First-principles data

Task: estimate the r2SCAN result for Sr3Er2Ru12O36 in P-3m1 (bands: r2scan).
Answer: frontier d-band width W 2.38 eV, t_max (frontier d bands) 0.488 eV, electronic dimensionality from the connectivity of the dominant hopping integrals 2 and energy spread of the frontier d-orbital levels 0.32 eV